{"formula": "amorphous InGaZnO4", "case": "O atom (neighbours Ga at 1.86 Å (which has 5 O), Ga at 1.88 Å (4 O), In at 2.31 Å (4 O), In at 2.42 Å (6 O); 3.77 Å from the defect) at an O vacancy (charge 0; the missing O was bonded to 3 In and 1 Zn; nearest metals In at 1.7 Å, Zn at 1.7 Å, In at 2.3 Å, In at 2.6 Å and Ga at 3.6 Å), 1 eV broadening, energy scale calibrated to ZnO's measured peak", "xc": "r2SCAN with half a core hole", "remark": "not checked against measurements; a learned potential made the glass", "σ_peak (O K-edge absorption, 1st of 2 peaks) [Mb]": 1.31, "O K-edge XAS intensity at the top of peak 2 of 2 (as a cross section) [Mb]": 0.82}